First-principles data

With PBEsol on r2SCAN+rVV10 geometries, we obtain for a cubic AlN (100) slab model (rock salt, Fm-3m, 8 cation layers, no substrate) (cell: 2×2, cell area: 32 Å², H<sub>2</sub>O uptake: 3 per face per cell) (remark: not checked against measurements; it may have no barrier to the lower form; sensitive to the arrangement of H; only metastable) a magnitude of the difference between its faces' vacuum levels of 0.00 eV.

Calculations on a free-standing (011) film of 3 cation layers cut from antipolar orthorhombic (Pbca) Hf0.5Zr0.5O2 (indexed on a 10.0 × 5.2 × 5.1 Å cell, Hf and Zr in alternate planes, bare) with LDA on r2SCAN+rVV10 geometries (remark: not checked against measurements; the film left that phase as it relaxed, and what it became depends on the search) yield a magnitude of the difference between its faces' vacuum levels of 0.02 eV.

With LDA on r2SCAN+rVV10 geometries, we obtain for a free-standing (010) slab of nonpolar orthorhombic (Pbcn) HfO<sub>2</sub> with 6 cation layers (2 adsorbed H<sub>2</sub>O per face per 25 Å² surface unit cell, indices based on a 4.9 × 5.7 × 5.2 Å unit cell) (remark: not checked against measurements; it may have no barrier to the lower form; sensitive to the arrangement of H; only metastable) a magnitude of the difference between its faces' vacuum levels of 0.03 eV.

With r2SCAN+rVV10, we obtain for a free-standing (-201) film of 6 cation layers cut from θ (C2/m) Al2O3 (indexed on a 11.8 × 2.9 × 5.6 Å cell, 2×1 cell, with 2 H2O taken up on each face per 41 Å² cell) (remark: not checked against measurements; sensitive to the arrangement of H) a magnitude of the difference between its faces' vacuum levels of 0.01 eV and a change in ionisation energy from the bare film (from the bulk band edge, mean of both faces) of -0.22 eV.